Within DFT-PBEsol, iodine at the selenium position (site 4 of 4) in Pb5Sn2Se7 in No. 12 (1/14 substitution) is found to have a calculated ε(lowest unoccupied) − ε(highest occupied) of 0.000 eV.
Within PBE0, lead at the antimony position in Cs3SbTe3 in No. 160 (1/4 substitution) is found to have a calculated ε(lowest unoccupied) − ε(highest occupied) of 1.470 eV, a M_tot per cell of 1 μB and a largest on-site spin moment of 0.156 μB.
A neutral chlorine vacancy (site 4 of 6) in SbBrCl3 in No. 1 (30-atom supercell) was studied in RS-DDH, where its calculated ε(lowest unoccupied) − ε(highest occupied) equals 2.034 eV, its M_tot per cell equals 1 μB and its largest on-site spin moment equals 0.199 μB.
Selenium at the tellurium position (next to 3 Sb) in BiSb2Te3 in No. 164 (1/24 substitution) was studied in HSE06+D3(BJ), where its calculated ε(lowest unoccupied) − ε(highest occupied) equals 0.085 eV.
A neutral sulfur vacancy in ScAsS in No. 129 (48-atom supercell) was studied in DFT (r2SCAN) (remark: doubtful: the moment doesn't fit the electron count, so bands are partly filled on this k-mesh), where its calculated ε(lowest unoccupied) − ε(highest occupied) equals 0.000 eV.
Within hybrid DFT (HSE06), KH3Cu2S2O10 in No. 12 is found to have a calculated ε(lowest unoccupied) − ε(highest occupied) of 3.863 eV and a largest on-site spin moment of 0.777 μB.
Sodium at the silicon position in zincblende Si0.5Ge0.5 (1/27 substitution) was studied in DFT (r2SCAN), where its calculated ε(lowest unoccupied) − ε(highest occupied) equals 0.000 eV.
A neutral selenium vacancy (3-fold site) in Te3Se4 in No. 12 (35-atom supercell) was studied in HSE06+D3(BJ) (remark: doubtful: the cells may differ in a second way, such as a distortion that only some of them made, so their differences needn't come from the stated change), where its calculated ε(lowest unoccupied) − ε(highest occupied) equals 0.000 eV.